Calculated properties

Q: What does PBE give for iron gallium oxide (Fe5Ga3O12) (P1)?
A: The density is 5.52 g/cm³, the energy above competing phases is 77 meV/atom and the cohesive energy is 4.90 eV/atom.

Task: estimate the r2SCAN result for the Ca-Ir-In compound CaIrIn (Pnma).
Answer: density 8.81 g/cm³, energy above competing phases 39 meV/atom, cohesive energy 4.40 eV/atom and states at Fermi level 0.45 per eV per atom